First-principles data

## rearranged form of amorphous Si3N4 with NH2 and NH, recoil ejection of N from the surface, kick along the outward normal to the N atom, which has 3 N-Si bonds to the surface and lies 2.80 Å below the highest atom, 1.16 nm² cell at 0 K, one trajectory after a recoil of 11.79 eV
r2SCAN molecular dynamics results
remark: a learned potential made the glass
atomic-sphere-projected spin magnetic moment of the nitrogen at 74.35 fs into the trajectory: 1.91 Bohr magnetons

## the reaction SiH3Cl* → SiH3* + Cl* on Si-terminated CoSi2(111) precovered with 3.4 (EtCp) per nm², 1.49 nm² cell
RPBE//rev-vdW-DF2 results
remark: the layer has a lower arrangement that the search missed; no saddle, and the path may rise further; the reactant is unbound in this method, so this means little
E_max(proposed path) − E(adsorbed reactant): 2.77 eV